Simulation summary

WNi2 in P6/mmm, (10-10) surface, 3.5 Å film / BEEF-vdW / computed electronic band gap 0.00 eV
CsSnGaF6 in P1, Ga_i⁰, cell size N_atoms = 27 / r²SCAN / computed largest eigenvalue gap in the neighborhood of the Fermi level 1.425 eV / computed energy of the lowest unoccupied state relative to the highest occupied state 0.970 eV